DFT results

At the optB88-vdW level, 2H-WSe2 in P63/mmc shows a mass density of 8.93 g/cm^3 and an energy relative to the most stable decomposition products of -544 meV atom⁻¹. When it is measured, the density is 9 g/cm³ (hexagonal).
According to the study of a defect (r2SCAN+rVV10, against HSE06's band edges), interstitial Li (Li_i) in CuAg2PTe4 in I-4 has an E_form (mid-gap Fermi level, growth conditions favoring the defect) of 0.60 eV and an interstitial E_f at EF = Eg/2 (elemental chemical potential) of -1.16 eV.
At the r2SCAN level, the (01-18) surface of AlMg3Sm4 in R-3m shows an E_surf of 1.03 J m⁻².
According to r2SCAN, the (1 0 3) surface of AlY2H2 in I4/mmm has an E_surf of 1.16 J m⁻².
At the r2SCAN+rVV10 level, the (1 1 1) surface of TlBrCl in Fmm2 shows an E_surf of 0.19 J m⁻².
At the r2SCAN level, interstitial O (O_i) in MgSi in P21/m shows a binding energy of an extra oxygen atom to the host lattice of 4.36 eV, an effective volume of one added oxygen atom of 6.6 Å^3 and an O-induced change in net cell magnetic moment (one atom added) of 0.00 μ_B.
According to r2SCAN, the (0 0 1) surface of Hg7PbRb16F32 in P4/mmm (remark: perhaps lowered by a distortion) has an E_surf of 0.22 J m⁻².
According to r2SCAN+rVV10, averaged at 300 K, Ta2Zn3O8 in C2/c has an avg. mh* of 4.90 mₑ.
At the r2SCAN level, the (21-30) surface of CoZr6Sb2 in P-62m (spin-restricted) shows an E_surf of 1.64 J m⁻².
At the r2SCAN level, CoLa4Si5O18 in Pm shows a volume per atom of 14.6 A^3/atom.
According to r2SCAN, the (001) surface of Ca2Pd5P2 in P4/mmm has an E_surf of 1.10 J m⁻².
According to r2SCAN, ordered MgGe0.5Si0.5N2 in Pc has a G of 102 GPa and an elastic modulus of 256 GPa.
According to the study of doping limits (r2SCAN+rVV10, against HSE06's band edges), SnInAgS4 in Imma has an n-type doping limit (E_CBM − EF) of -0.28 eV, a p-type pinning level E_pin − E_VBM of 0.70 eV and a larger of the n-type and p-type doping limits of 0.70 eV.
According to r2SCAN, the (0 0 1) surface of PdSr2Ge in Amm2 has an E_surf of 0.46 J m⁻².
According to r2SCAN+rVV10, InSb2Se in P4/mmm has a bulk elastic modulus of 62 GPa.
At the HSE06 level, monoclinic TaInO4 shows a calculated direct band gap of 5.50 eV and a calculated band gap with SOC of 5.32 eV.
At the r2SCAN+rVV10 level, Ga4As3N in P-43m shows an equilibrium crystal shape (ECS) elongation of 1, a Wulff shape flatness of 1, an area fraction of the dominant facet family in the Wulff shape of 100 %, a Wulff-averaged surface energy of 0.69 J m⁻², an energy of formation of a 5 nm nanocrystal of -0.180 eV/atom and an equilibrium morphology sphericity of 0.91.
At the r2SCAN level, the (1 0 0) surface of ordered Ba0.5Sr0.5TiO3 in Fm-3m (remark: from the mean of two faces 3.5 eV apart; the crystal distorts in a learned potential) shows an ionisation potential from a semi-local functional of 5.09 eV and an E_vac − E_CBM (semilocal DFT) of 2.89 eV.
According to r2SCAN, Ga4CoTbGe in P4/mmm has a bulk elastic modulus of 96 GPa.
At the r2SCAN level, the (017) surface of Ta2VB4 in Immm shows a workfunction of 4.24 eV.
At the r2SCAN+rVV10 level, SnHgAg2Se2S2 in C2 shows a volume per atom of 25.8 A^3/atom.
At the HSE06 level, C2N2 in Pbca shows a calculated direct band gap of 5.92 eV.
At the r2SCAN level, Al35CuAs36 in P-3m1 shows a mass density of 4.74 g/cm^3, an energy relative to the most stable decomposition products of 320 meV atom⁻¹, an atomization energy per atom of 3.52 eV/atom and a DOS at EF of 0.22 per eV per atom.
According to HSE06, Cu2SiSeS2 in Cmc21 has a calculated direct band gap of 2.40 eV and a calculated band gap with SOC of 2.20 eV.